First-principles data

rSCAN predicts that CrHf₄N₆Ti (space group Cmmm) (remark: doubtful: it includes the strain energy of another functional's geometry) has an alloy formation enthalpy from the I4/mmm parent compounds Hf₂TiN₃ and Hf₂CrN₃ of 1.411 meV per atom.